CuNb4Te2Se6 (No. 186) was studied in r²SCAN, where its formation energy equals -0.82 eV per atom.

Within HSE06, Ag16In8B8OS31 (No. 1) is found to have a formation energy of -0.46 eV per atom.